| Crystal | Case | Functional | Remark | -1/-2 trap level above the InAs valence band edge [eV] |
|---|---|---|---|---|
| In replacing As near the interface of HfO$_{2}$ on In-terminated InAs(001) | InAs side of interface 1 (upper cation-terminated (001) face, against HfO$_{2}$), 8.2 Å deep, coordinated by 4 In | TASK | one site in one model; one charge is only metastable; the same calculation in HSE06 missed its lab check | 0.89 |